{"compound": "4H-SiC", "space_group": "P63mc", "system": "Cl on C's site next to Sc on Si's site, 4H polytype, charge -1, spin 1/2, on the hexagonal site of C and the quasi-cubic site of Si, about C1 symmetry, nucleus: C with 4 Si at 1.83 to 1.90 Å, 1.83 Å from the atom with the most spin", "method": "hybrid DFT (HSE06)", "principal ¹³C hyperfine value (smallest in size) [MHz]": 27.4, "principal ¹³C hyperfine value (middle in size) [MHz]": 27.7, "principal ¹³C hyperfine value (largest in size) [MHz]": 33.1, "core-polarization part of the isotropic ¹³C hyperfine coupling [MHz]": -0.06}